Simulation summary

formula; functional; remark; result
TeO2(101) (P4_12_12)/GeTe(100) (Fm-3m) heterojunction; r²SCAN+rVV10 with HSE06 band edges; -; "valence offset (film less substrate) -3.11 eV; conduction offset (film less substrate) 0.730 eV"
interface between Mo and Cd2SeTe(110); r²SCAN with HSE06 band edges; "this method failed a lab check: a barrier's change between two contacts on one III–V crystal; this method failed a lab check: a barrier's change between two nitrides or other such compounds on Si or Ge"; "electron barrier -0.475 eV; hole barrier 1.57 eV"
CaSe(100) (Fm-3m) grown on BN(0001) (P6_3/mmc); r²SCAN+rVV10; -; "work of separation 0.306 J/m²; shortest distance across 3.54 Å; interface dipole 0.220 eV"
Ba2Nb5O9(001) (P4/mmm) grown on BaSnO3(100) (Pm-3m); r²SCAN+rVV10; this method failed a lab check: work of separation; work of separation 2.94 J/m²